Calculated properties

bare W(110), Mo(CO)6 adsorbed on a full inhibitor layer of methanesulfonic acid (bound by MeSO3H → CH3SO3* + ½ H2; 6.1 per nm²), 1.48 nm² cell
functional: r2SCAN+rVV10
remark: not checked against measurements
adsorption energy of the intact molecule, negative when bound: -0.37 eV

methylated a-SiO2 representing SiOCH, with surface densities of 2.8 nm⁻² for Si-CH3 and 1.4 nm⁻² for OH, SiH4 adsorbed, 1.45 nm² cell
functional: rev-vdW-DF2//r2SCAN+rVV10
remark: not checked against measurements; one patch of a glass that a learned potential made; the slab may have a lower form
adsorption energy of the intact molecule, negative when bound: -0.29 eV

pristine (100) surface of TiN, (1-ethyl-1,4-cyclohexadiene)(ethylbenzene)ruthenium adsorbed on a full inhibitor layer of aniline (bound by aniline → C6H6N* + ½ H2; 4.5 per nm²), less one molecule per cell,, 1.78 nm² cell
functional: rev-vdW-DF2//r2SCAN+rVV10
remark: not checked against measurements; its electronic state is in doubt
adsorption energy of the intact molecule, negative when bound: -0.76 eV

a-Al2O3 (7.2 OH/nm²), H2O adsorbed on a full inhibitor layer of butylphosphonic acid (bound by BuPO3H2 + OH* → PC4H10O3* + H2O; 5.4 per nm²), 1.11 nm² cell
functional: r2SCAN+rVV10
remark: this method missed its lab check on layers' densities and losses; one patch of a glass that a learned potential made; the reference surface relaxed to a lower form; the slab has a lower form
adsorption energy of the intact molecule, negative when bound: -0.51 eV

bare Ru(0001), MoCl5 adsorbed on a full inhibitor layer of (dimethylamino)trimethylsilane (bound by SiMe3(NMe2) → SiC5H14N* + ½ H2; 1.9 per nm²), 1.57 nm² cell
functional: optB88-vdW//r2SCAN+rVV10
remark: not checked against measurements; the inhibitors move aside, over an unknown barrier
adsorption energy of the intact molecule, negative when bound: -4.55 eV

a-Si3N4 with an areal density of 4.3 per nm² for NH2 and 4.3 per nm² for NH, Mo(CO)6 adsorbed on a full inhibitor layer of acetylacetone (enol) (bound by Hacac + NH2* → C5H7O2* + NH3; 3.4 per nm²), less one molecule per cell,, 1.16 nm² cell
functional: rev-vdW-DF2//r2SCAN+rVV10
remark: not checked against measurements; one patch of a glass that a learned potential made; the slab has a lower form
adsorption energy of the intact molecule, negative when bound: -0.55 eV

a-HfO2 (6.7 OH/nm²), GeH4 adsorbed, 1.19 nm² cell
functional: optB88-vdW//r2SCAN+rVV10
remark: not checked against measurements; one patch of a glass that a learned potential made
adsorption energy of the intact molecule, negative when bound: -0.44 eV

clean Cu(111), ethanol adsorbed, 0.88 nm² cell
functional: optB88-vdW//r2SCAN+rVV10
remark: not checked against measurements
adsorption energy of the intact molecule, negative when bound: -0.53 eV